PBE0 predicts that SbScSe$_2$Te (R3m) has a theoretical band gap of 1.26 eV.
GW (G₀W₀@PBE) predicts that Al$_3$N$_4$Y (Cmmm) has a theoretical band gap of 2.62 eV.
HSE06 hybrid DFT predicts that S$_4$SnV (P3m1) (-1.5% equibiaxial strain in (0001)) has a theoretical band gap of 0.47 eV.
DFT (PBEsol) gives DyFePd$_4$ (P$\bar{6}$m2) a theoretical band gap of 0.00 eV.
DFT (PBEsol) predicts that ScInN2 (P4/mmm) has a theoretical band gap of 0.58 eV.
r2SCAN meta-GGA predicts that BiSb$_5$Tl$_6$ (P$\bar{4}$m2) (under uniaxial strain of -3% in the [100] direction) has a theoretical band gap of 0.00 eV.
HSE06@PBE gives a nanosheet of I$_2$Mg a theoretical band gap of 4.63 eV.
HSE06@PBE gives ordered Ga$_{0.5}$Al$_{0.5}$As (P3m1) (constrained to the GaAlP$_2$ lattice) a theoretical band gap of 1.82 eV.